First-principles data

We ran RPBE on rescaled r2SCAN geometries on a freestanding 1.67 nm (001) film of NiSi in Pnma (slab of 24 atomic layers cleaved to leave Si 0.59 Å above the underlying Ni plane on each face) (remark: not checked against measurements) and found that its energy per atom relative to the bulk crystal at 0 K is 0.152 eV atom⁻¹ and its excess energy normalized by the nominal surface area at 0 K is 1.66 J m⁻². We ran DFT-r2SCAN on an O interstitial neighboring Si incorporated on the Hf sublattice (O_i–Si_Hf) in monoclinic HfO2 (charge 0, at a 4-fold site of O, C1 symmetry, atom: the defect's O, with 1 O, 1 Si and 2 Hf as neighbours) and found that its highest single-atom vibrational wavenumber with all other atoms frozen is 740 1/cm, its ν̃_E (intermediate-stiffness axis, all other atoms fixed) is 500 1/cm and its Einstein-oscillator wavenumber ν̃_E for one atom vibrating along its axis of smallest force constant in an otherwise rigid lattice is 272 1/cm. When one Na atom on free-standing monolayer 1H-WSe2 with O in place of one Se of the upper face (at the transition state for passing through) is calculated with r2SCAN+rVV10, the distance of closest approach between Na and W atoms is 2.59 Å and the E_def(sheet) is 5.94 eV. We ran RPBE//r2SCAN+rVV10 on the etch step (*O)3SiH + HF(g) + H2O(g) → (*O)2SiHF + *OH + H2O(g) (HF breaking the Si-O back bond, with H2O as the proton's relay) on α-cristobalite SiO2(101) at a single-silanol coverage of 4.9 groups/nm² (cell area 1.63 nm²) (remark: r2SCAN+rVV10 missed its lab check on barriers; a better way to the gas may need less) and found that its effective barrier (largest energy rise from an earlier to a later state along the pathway, including desorption) is 1.37 eV. We ran r2SCAN + T-matrix and Boltzmann transport on Pt on Sn's site in rutile SnO2 in P42/mnm (neutral, 1e20 defects/cm³, averaged over directions) (remark: this method missed its lab check) and found that its loss of lattice thermal conductivity (LTC) at 300 K is 11 % and its Δ(1/κ) at 300 K is 2.7 m K/kW. We ran ωB97M-V/SMD//B3LYP-D4 with no outer waters on aqueous [Ni(C4H4NO2)(H2O)5]⁺ (octahedral, triplet, ligand bound by 1 amide N; ligand, in any protonation state: succinimidate) and found that its net atomic charge of nickel from intrinsic atomic orbitals is 1.38 e, its intrinsic atomic orbital charge on the succinimidate ligand is -0.64 e, its average IAO charge per water ligand is 0.05 e, its most positive H atomic charge (IAO) is 0.432 e and its Ni atomic spin density is 1.77. We ran optB88-vdW//rev-vdW-DF2 on the reaction AlCl* + H* → Al* + HCl* on Al-terminated θ-CuAl2(001) (remark: this method puts whole depositions too far uphill) and found that its surface reaction energy ΔE, each adsorbate in its own cell is 1.32 eV. We ran PBEsol ΔSCF on r2SCAN+rVV10 geometries on a C atom (bonded to H, 2 C and Ru; one of 4 alike) of intact adsorbed tricarbonyl(1,3-cyclohexadiene)ruthenium on clean (0001) surface of ruthenium (θ = 0.99 nm⁻²) (remark: not checked against measurements; at best metastable, as a reacted form is lower; a charge-transfer final state, so the main line may lie higher) and found that its core-level C 1s binding-energy shift (relative to C bonded to H, 2 C and Ru in gaseous Ru(chd)(CO)3, 1.43, 1.51 and 2.22 Å from its heavy neighbours, after adding the adsorbate-free surface's work function) is -1.04 eV.